Computed values

The point defect As_Al[0] (next to 3 As and 1 P) in trigonal Al2GaAs2P (space group P3m1) (calculated in a cell of 24 atoms) was studied in r²SCAN+D4, where its calculated energy gap between occupied and unoccupied states equals 0.000 eV.
LaYCo4Au4As4 (space group Pm) was studied in GGA-PBEsol, where its volume equals 17 Å^3/atom.
Within revTPSS, Sb substituting for Ge (site 2 of 2) in HfZrGe2O8 (space group C2) (1 in 4) is found to have a calculated largest energy gap near the Fermi level of 2.304 eV and a calculated energy gap between occupied and unoccupied states of 0.055 eV.
The (100) surface of alpha-PbO2-type GeO2 (space group Pbcn) (6.6 Å film) was studied in rigid-ion Morse (force field), where its surface energy σ equals 2.8 J/m2.
Sb substituting for Ge (site 2 of 2) in Ge3SiO8 (space group C2) (1 in 6) was studied in GGA-PBEsol, where its total magnetization of the cell equals 1 μ_B and its maximum site-projected spin moment equals 0.211 μ_B.
The point defect Bi_Ge (next to 3 Ge and 1 Si) in triclinic Ge7Si5 (space group P1) (substituted fraction x = 1/21) was studied in r²SCAN, where its cell parameter a equals 5.601 Å, its length of lattice vector b equals 6.854 Å, its unit cell dimension c equals 7.936 Å, its average of the 4 shortest interatomic distances from the doping site equals 2.697 Å and its volumetric strain based on volume per atom equals 1.925 %.
Within PET-OMat-S (machine-learned potential), the (010) surface of Hf2VCN2 (space group Imm2) (6.6 Å film) is found to have a surface energy σ of 1.2 J/m2.
Within GGA-PBE, the point defect Bi_Hf in a sheet of TiHfS2Se2 (dopant: Bi, 16.7%) is found to have a work function Φ of 5.8 eV.
Within DFT-LDA, the (010) surface plane of orthorhombic Sn2Pb3Se2Te3 (space group Imm2) (6.3 Å slab) (remark: doubtful: it includes the strain energy of another functional's geometry) is found to have a surface energy σ of 0.3 J/m2.
Within GGA-PBEsol, the (11-20) surface plane of 2H-ZnSe (6.1 Å slab) is found to have a CBM depth below vacuum of 3.5 eV. When ZnSe (F-43m) is measured, the electron affinity is 4.09 eV (approximate value).
The (110) surface plane of B1 ScN (6.4 Å slab) was studied in r²SCAN (remark: doubtful: it includes the strain energy of another functional's geometry), where its surface energy σ equals 2.8 J/m2.
Within HSE03, cubic EuS (space group Fm-3m) is found to have a net magnetic moment μ of 3.5 μB/atom. When it is measured, the saturation moment per atom is 3.45 μB.
Within PBE+D3(BJ), AlGa3P4 (space group P-43m) is found to have a formation energy from the elements of -0.4 eV/atom.
cubic ordered Mg0.75Zn0.25O (space group Pm-3m) was studied in r²SCAN, where its formation energy from the elements equals -2.6 eV/atom.
Within GGA-PBEsol, the (110) surface plane of tetragonal MoWTa (space group I4mm) (6.7 Å slab) is found to have a calculated bandgap of 0.0 eV.
Within GGA-PBEsol, the (11-20) surface plane of rhombohedral AlLiS2 (space group R3m) (9.4 Å slab) is found to have a calculated lowest direct bandgap of 2.294 eV.